HSE06 run on fluorite-type PtSn₂, (110) surface plane, 9.1 Å thick layer (remark: doubtful: it includes the strain energy of another functional's geometry) finished: surface energy γ = 0.64 J/m2
PBEsol run on triclinic Ta₂Mo₉ [P-1, no. 2], (001) surface plane, 13.6 Å thick layer finished: surface energy γ = 3.66 J/m2
PET-OMAD-S (machine-learned potential) run on trigonal Nb₂CN [P3m1, no. 156], (11-20) surface plane, 7.7 Å thick layer finished: surface energy γ = 2.60 J/m2
LDA run on tetragonal Sc₂Ti₂Ge₂N [I4/mmm, no. 139], (100) surface plane, 8.0 Å thick layer (remark: doubtful: it includes the strain energy of another functional's geometry) finished: surface energy γ = 1.91 J/m2
r2SCAN run on Pd2In3 [P-3m1], (11-20) surface, 9.1 Å film finished: surface energy γ = 0.92 J/m2
r2SCAN run on rhombohedral GaAl₃PSb₃ [R3m, no. 160], (11-20) surface plane, 8.5 Å thick layer finished: surface energy γ = 0.57 J/m2
PBEsol run on marrite (AgPbAsS₃), (001) surface plane, 10.9 Å thick layer finished: surface energy γ = 0.26 J/m2
SevenNet-l3i5 (machine-learned potential) run on monoclinic MgIn₂ [C2/c, no. 15], (001) surface plane, 20.6 Å thick layer (remark: doubtful) finished: surface energy γ = 0.37 J/m2
PET-MAD-S 1.6 (machine-learned potential) run on cubic Ir₃Rh [Pm-3m, no. 221], (111) surface plane, 13.2 Å thick layer finished: surface energy γ = 2.44 J/m2
HSE06 run on tetragonal CaAu₂GaAl [I-4m2, no. 119], (100) surface plane, 6.2 Å thick layer (remark: doubtful: it includes the strain energy of another functional's geometry) finished: surface energy γ = 0.97 J/m2
WC run on rutile-type PdF2 [P42/mnm], (001) surface, 5.2 Å film (remark: doubtful: it includes the strain energy of another functional's geometry) finished: surface energy γ = 0.75 J/m2
HSE06 run on tetragonal CaCoSi [P4/nmm, no. 129], (100) surface plane, 13.5 Å thick layer (remark: doubtful: it includes the strain energy of another functional's geometry) finished: surface energy γ = 1.45 J/m2
PBEsol run on tetragonal Hf₄CoBi₂ [I4/mcm, no. 140], (101) surface plane, 11.5 Å thick layer finished: surface energy γ = 1.68 J/m2
r2SCAN+D3(BJ) run on TiNb2Mo3 [Amm2], (010) surface, 6.8 Å film finished: surface energy γ = 3.08 J/m2
AM05 run on orthorhombic Co₄PdNi [Amm2, no. 38], (110) surface plane, 4.3 Å thick layer (remark: doubtful: it includes the strain energy of another functional's geometry) finished: surface energy γ = 2.81 J/m2
r2SCAN run on monoclinic AuAsTe₄ [C2/m, no. 12], (010) surface plane, 4.2 Å thick layer finished: surface energy γ = 0.22 J/m2
r2SCAN run on rhombohedral ZnInF₆ [R-3, no. 148], (11-20) surface plane, 10.5 Å thick layer finished: surface energy γ = 0.59 J/m2
PBEsol+D3 run on MgCd2S2Te [P3m1], (11-20) surface, 8.5 Å film (remark: doubtful: it includes the strain energy of another functional's geometry) finished: surface energy γ = 0.53 J/m2
PBEsol run on Ti3MoCu2 [P4/mmm], (110) surface, 4.4 Å film finished: surface energy γ = 2.11 J/m2
HSE06 run on ScTaCo2Bi2 [Pmn21], (100) surface, 8.6 Å film finished: surface energy γ = 1.59 J/m2
r2SCAN run on cubic MgGa₃ [Pm-3m, no. 221], (111) surface plane, 9.5 Å thick layer (remark: doubtful) finished: surface energy γ = 0.54 J/m2
LAK run on monoclinic ZrTiO₄ [P2/c, no. 13], (010) surface plane, 10.2 Å thick layer (remark: doubtful: it includes the strain energy of another functional's geometry) finished: surface energy γ = 0.67 J/m2
optPBE-vdW run on orthorhombic BaBi₂O₆ [Fddd, no. 70], (010) surface plane, 4.0 Å thick layer (remark: doubtful: it includes the strain energy of another functional's geometry) finished: surface energy γ = 0.75 J/m2
EAM (force field) run on hexagonal ZrNiCuAl [P-6m2, no. 187], (11-20) surface plane, 6.2 Å thick layer finished: surface energy γ = 1.44 J/m2